At the LAK level, ordered RbAu3Sn0.5Si0.5 in R3m shows a median optical excitation energy of 1.614 eV.
At the TASK level, GaAl2N3 in Imm2 shows a median optical excitation energy of 10.13 eV.
According to GGA-PBEsol, CsSbN2 in Fd-3m has a median optical excitation energy of 4.675 eV, a G_Hill of 33.42 GPa, an E_Hill of 88.65 GPa, an elastic stiffness constant C11 of 103.1 GPa and an elastic stiffness constant C12 of 76.12 GPa.
According to r2SCAN meta-GGA, InSO3H in P-1 has a median optical excitation energy of 8.408 eV.